DFT results

hexagonal Ta3CN2 [P-6m2], H(N) (site 1 of 2), 1 in 16; OFR2 (remark: doubtful: it includes the strain energy of another functional's geometry); substitution energy 4.19 eV
tetragonal Ti3Ta2NbRu6 [I4/mmm], neutral Nb(Ti) (site 1 of 2), 24-atom cell, from the pure elements; PET-OMat-S (machine-learned potential); defect formation enthalpy ΔH_f 1.32 eV